At the r2SCAN+rVV10 level, neutral Co_Ni in CoNi2Ga6 (space group P-3m1) (36-atom cell) shows a density of states within about 0.4 eV of the Fermi level of 0.492 states/eV per atom.